Task: estimate the r2SCAN result for PdHfAs (P-62m, hexagonal).
Answer: bulk modulus 158 GPa

Q: What does r2SCAN give for Nd2Te4O11 (C2/c, monoclinic)?
A: The bulk modulus is 55 GPa.

Task: estimate the r2SCAN result for PdTb2BaO5 (P4/mbm, tetragonal).
Answer: bulk modulus 148 GPa

Task: estimate the r2SCAN result for AlCo2Fe2 (R-3m, rhombohedral).
Answer: bulk modulus 175 GPa

Q: What does r2SCAN give for PtGe (C2/m, monoclinic)?
A: The bulk modulus is 149 GPa.

Task: estimate the r2SCAN result for Zr6ON5 (C2/m, monoclinic).
Answer: bulk modulus 248 GPa

Task: estimate the r2SCAN+U result for VMnBiO5 (P-1, triclinic).
Answer: bulk modulus 54 GPa

Task: estimate the r2SCAN result for Ti4InC2Sb (P-6m2).
Answer: bulk modulus 141 GPa

Q: What does r2SCAN give for MgPtCuAl (F-43m)?
A: The bulk modulus is 138 GPa.

Q: What does r2SCAN+rVV10 give for MgCs2Se2 (Ibam, orthorhombic)?
A: The bulk modulus is 22 GPa.

Task: estimate the r2SCAN result for Ba2MgAl3Sn4 (P-4m2).
Answer: bulk modulus 46 GPa

Task: estimate the r2SCAN result for In2Zn3La3 (Cmcm, orthorhombic).
Answer: bulk modulus 53 GPa